DFT results

GaSbTe₂ (R3m) | r²SCAN+rVV10 | enthalpy of formation -0.07 eV per atom